{"formula": "hexagonal La4Au9Al13", "sg": "#187", "xc": "r²SCAN", "resistivity × MFP, worst axis [×10⁻¹⁶ Ω m²]": 38.2}
{"formula": "C14H14ClN", "sg": "P-1", "xc": "HSE", "theoretical energy gap [eV]": 3.81}
{"formula": "monoclinic BaTeO3", "sg": "#14", "xc": "r2SCAN+rVV10", "per-atom electron population of the occupied O(2p) states": 5.1, "O 2p-band center vs. VBM (occupied states) [eV]": -1.96}
{"formula": "Na4IrSbO6", "sg": "C2", "xc": "r²SCAN", "energy above the convex hull [meV atom⁻¹]": 2, "cohesive energy per atom [eV/atom]": 4.21, "mass per unit volume [g/cc]": 6.06, "DFT+SOC formation energy [eV/atom]": -1.625}
{"formula": "orthorhombic Zr5Co2In4", "sg": "#55", "xc": "r²SCAN", "per-atom electron population of the occupied In(5p) states": 2.3, "normalized first moment of the occupied In 5p projected density of states about E_F [eV]": -2.82}
{"formula": "monoclinic Tl2Cd(TeO3)2", "sg": "#12", "xc": "HSE", "theoretical energy gap [eV]": 2.35}
{"formula": "LaMnF5", "sg": "C2/c", "xc": "HSE", "theoretical direct band gap [eV]": 5.53}
{"formula": "NbFeSn", "sg": "F-43m", "xc": "r²SCAN", "Nb 4d partial density of states at the Fermi level per eV per Nb atom": 0.25, "Fe 3d partial density of states at the Fermi level per eV per Fe atom": 0.66, "Sn 5s partial density of states at the Fermi level per eV per Sn atom": 0.006, "Sn 5p partial density of states at the Fermi level per eV per Sn atom": 0.056}
{"formula": "hexagonal Ti3PN2", "sg": "#194", "xc": "r²SCAN", "resistivity × MFP, worst axis [×10⁻¹⁶ Ω m²]": 10.7}
{"formula": "rhombohedral CaRh4O8", "sg": "#166", "xc": "r²SCAN", "interband ε_2 at 0.5 eV": 5.6, "interband ε_2 at 0.75 eV": 3.5, "interband ε_2 at 1 eV": 2.7, "interband ε_2 at 1.25 eV": 2.3, "interband ε_2 at 1.5 eV": 1.2, "interband ε_2 at 2 eV": 0.53}
{"formula": "monoclinic La2RhGa2", "sg": "#12", "xc": "r²SCAN", "average La Bader charge [e]": 1.23, "average Rh Bader charge [e]": -1.14, "average Ga Bader charge [e]": -0.66}
{"formula": "orthorhombic CaPtAg", "sg": "#63", "xc": "r²SCAN", "reflectivity at 450 nm [%]": 45, "reflectivity at 550 nm [%]": 52, "reflectivity at 633 nm [%]": 58, "reflectivity at 650 nm [%]": 58}
{"formula": "monoclinic Rb2TlCdBr6", "sg": "#14", "xc": "r2SCAN+rVV10", "intraband plasma frequency [eV]": 1.62, "√⟨v_F²⟩ [×10⁵ m/s]": 3.60, "ρλ [×10⁻¹⁶ Ω m²]": 69.2, "minimum unscreened plasma frequency [eV]": 1.47, "ħω_p (max) [eV]": 1.69, "ρλ product along the best axis [×10⁻¹⁶ Ω m²]": 61.7}
{"formula": "trigonal Ba3BiSb2O9", "sg": "#164", "xc": "r²SCAN", "ħω_p (intraband, unscreened) [eV]": 2.10, "lowest of the three principal unscreened plasma energies [eV]": 1.44, "position of the lowest plasmon resonance [eV]": 0.89, "onset of interband transitions [eV]": 1.05, "width of the transparent window on the high-energy side of the plasmon [eV]": 0.16, "solar-weighted absorptance of an optically thick sample [%]": 79}
{"formula": "monoclinic C20H14OS", "sg": "#11", "xc": "r2SCAN+rVV10", "energy above the convex hull [meV atom⁻¹]": 198, "cohesive energy per atom [eV/atom]": 5.35, "mass per unit volume [g/cc]": 1.43}
{"formula": "triclinic C10H11BrN4", "sg": "#2", "xc": "r2SCAN+rVV10", "electron band mass [mₑ]": 4.40}